compound	symmetry	theory	theoretical bandgap [eV]
LiSrIrH6	F-43m	HSE	4.77